Calculated properties

- an extra Ba atom in organosilicate glass (SiCOH) with one methyl group to each Si, charge 0, mean over cells' lowest sites: r²SCAN (remark: not checked against measurements; the glass is a bond-switching model) solution energy (against bulk Ba) -0.02 eV, solution energy (against a free Ba atom) -2.03 eV
- Mo interstitial in a-Zn2SiO4, charge 0, mean over cells' lowest sites: HSE06 on r²SCAN geometries (remark: not checked against measurements; a learned potential made the glass; charge or spin leaves the guest in some cells; an electronic state is unsure) solution energy (against a free Mo atom) -2.74 eV
- additional Ru atom in BPSG containing three B and two P atoms for every 14 Si atoms, charge -1, Fermi level at mid-gap, mean over cells' lowest sites: r²SCAN+rVV10 on r²SCAN geometries (remark: not checked against measurements; the glass is a bond-switching model) solution energy (against bulk Ru) 5.18 eV, solution energy (against a free Ru atom) -1.49 eV
- tetragonal TiAlN2 (I4_1/amd), tungsten at an interstitial site (W_{i}), an ordered alloy: RPBE on r²SCAN geometries (remark: not checked against measurements; it pushes an atom of Al off its site) solution energy (against bulk W) 9.83 eV
- an extra Li atom in amorphous SiBCN with 8% H, charge +1, Fermi level at mid-gap, mean over cells' lowest sites: PBEsol on r²SCAN geometries (remark: not checked against measurements; the glass is a bond-switching model; the guest binds to a flaw of the glass in some cells; the glass settled further in some cells) solution energy (against bulk Li) -1.53 eV, solution energy (against a free Li atom) -3.21 eV
- BPSG with an atomic ratio B:P:Si = 3:2:14 (modeled as Si28B6P4O75), one NH3 molecule, at one cell's lowest site, centred 2.04 Å from the nearest atom of the undisturbed glass, closest contact N to B 1.61 Å: r²SCAN+rVV10 (remark: not checked against measurements; the glass is a bond-switching model) solution energy (from the free gas, negative if bound) -1.47 eV, zero-point correction to the solution energy 0.20 eV
- hydrogenated amorphous carbon (a-C:H) with 36% H (modelled as C96H54), one N2 molecule, at one cell's lowest site, centred 2.33 Å from the nearest atom of the undisturbed glass, closest contact N to H 2.41 Å: PBE0-D3(BJ) on r²SCAN+rVV10 geometries (remark: not checked against measurements; the glass is a bond-switching model; for the intact gas, which may also react with the glass) solution energy (from the free gas, negative if bound) -0.06 eV
- Ge interstitial in a-SiO2, charge +2, Fermi level at mid-gap, mean over cells' lowest sites: HSE06 on r²SCAN geometries (remark: not checked against measurements; a learned potential made the glass) solution energy (against a free Ge atom) -0.44 eV
- hydrogenated amorphous silicon carbonitride (SiCN:H) with 39% H (modelled as Si36N22C28H54), one CO2 molecule, at one cell's lowest site, centred 2.84 Å from the nearest atom of the undisturbed glass, closest contact O to H 2.66 Å: PBE0-D3(BJ) on r²SCAN+rVV10 geometries (remark: not checked against measurements; the glass is a bond-switching model; for the intact gas, which may also react with the glass) solution energy (from the free gas, negative if bound) -0.41 eV
- cubic CoAl (cobalt aluminide) (Pm-3m), carbon at an interstitial site (C_{i}), most stable site, C next to 2 Co and 4 Al, C taken from diamond: r²SCAN (remark: not checked against measurements; run without spin, though r2SCAN would give the crystal moments) solution energy (without zero-point energy) 3.78 eV
- organosilicate glass (SiCOH) with 25% of its bridges as Si-CH2-Si (Si32C16O48H32 model), one Xe atom, at one cell's lowest site, centred 3.41 Å from the nearest atom of the undisturbed glass, closest contact Xe to H 3.42 Å: r²SCAN on r²SCAN+rVV10 geometries (remark: not checked against measurements; the glass is a bond-switching model) solution energy (from the free gas, negative if bound) -0.12 eV
- WC (P-6m2), Li on W's site, rich limits set by the pure elements or spontaneous vacancies, ignoring other compounds: PBEsol on r²SCAN geometries (remark: not checked against measurements) solution energy (W-rich, Li from bulk Li) 4.43 eV, solution energy (C-rich, Li from bulk Li) 3.93 eV